Computed values

TlAlPAs in R3m, no. 160 was studied in PBEsol+D3, where its elastic Debye temperature equals 265.7 K. Within HSE06, ordered PbS0.25Se0.75 in Pmmm, no. 47 is found to have a calculated smallest direct gap of 0.800 eV.